1. NaLiRaSnS4 in I-4: r2SCAN formation energy -1.42 eV/atom
2. PdAuCu3 in C2/c: LDA (remark: doubtful: it includes the strain energy of another functional's geometry) formation energy -0.06 eV/atom
3. Al2Ge2Te7 in C2/m: r2SCAN (remark: doubtful: it includes the strain energy of another functional's geometry) formation energy -0.04 eV/atom
4. Al2NiRh in Fm-3m: PBEsol formation energy -0.83 eV/atom
5. CuFeBr2I2 in C2: r2SCAN+rVV10 (remark: doubtful: it includes the strain energy of another functional's geometry) formation energy -0.66 eV/atom
6. Ga2SrAs2 in P63/mmc: PET-OMat-S (machine-learned potential) formation energy -0.63 eV/atom
7. Mn3NbFe2 in P4/mmm: r2SCAN+rVV10 formation energy 0.14 eV/atom
8. CsCN in Pmmn: PBEsol formation energy -0.24 eV/atom [lab value: CsCN (Pm-3m): formation enthalpy = -121 kJ/mol (298.15 K)]
9. ZrCuAu2Te4 in I-42m: PBEsol formation energy -0.12 eV/atom
10. Hf3IrCoSi4 in Cm: PBEsol formation energy -0.82 eV/atom
11. TiIr4Ge3 in I4/mmm: PBEsol formation energy -0.23 eV/atom
12. Y2BaSe3 in P-3m1, P3m1 atomic arrangement with 17% mixed pairs: LDA (remark: doubtful: it includes the strain energy of another functional's geometry) formation energy -2.00 eV/atom
13. BiY4Te3 in P2/c: PBEsol formation energy -1.28 eV/atom
14. V6O in P-31m: SCAN (remark: doubtful: it includes the strain energy of another functional's geometry) formation energy -0.50 eV/atom
15. Ni4Co3Pt3 in P3m1: HSE06 (remark: doubtful: it includes the strain energy of another functional's geometry) formation energy -0.09 eV/atom
16. Sn5Ge4Si7 in Pm: PET-MAD-S 1.6 (machine-learned potential) formation energy 0.15 eV/atom